Simulation summary

Na$_{2}$Mg(SO$_{3}$)$_{2}$·2H$_{2}$O in P-1, triclinic, electrons as charge carriers; r²SCAN + spin-orbit coupling; maximum PF/τ at 300 K: 6.1 ×10¹⁰ W/(m K² s); maximum PF/τ at 600 K: 16 ×10¹⁰ W/(m K² s); maximum PF/τ at 900 K: 21 ×10¹⁰ W/(m K² s)
8H-SiC in P6$_{3}$mc, hexagonal, electrons as charge carriers; r²SCAN + spin-orbit coupling; Seebeck coefficient at 600 K and a carrier concentration of 1e+18 cm⁻³: -579 uV/K; Seebeck coefficient at 600 K and a carrier concentration of 1e+19 cm⁻³: -382 uV/K; Seebeck coefficient at 600 K and a carrier concentration of 1e+20 cm⁻³: -197 uV/K; Seebeck coefficient at 600 K and a carrier concentration of 1e+21 cm⁻³: -59 uV/K
AgCu$_{2}$NbSe$_{4}$ in P-42m, tetragonal; r²SCAN+rVV10 (remark: without LO-TO splitting); highest phonon wavenumber at q = 0 (without LO–TO splitting): 308 1/cm
SrHPO3·H2O in P21/c; r²SCAN+rVV10; specific heat capacity at constant volume c$_{V}$ (T = 298 K): 0.673 J/g·K